crystal, case, theory, remark, quadrupole coupling C_Q of ¹⁷O [MHz], field-gradient asymmetry η
amorphous InGaZnO4, "O atom (neighbours Ga at 1.86 Å (which has 4 O), Zn at 1.95 Å (4 O), In at 2.13 Å (6 O); 1.99 Å from the defect) at an O vacancy (charge +2; the missing O was bonded to 2 Ga and 1 Zn; nearest metals Ga at 2.1 Å, Zn at 2.2 Å, Ga at 2.6 Å, Zn at 3.0 Å and In at 3.2 Å)", LAK on r2SCAN geometries, such values missed their lab check; a learned potential made the glass, 5.67, 0.25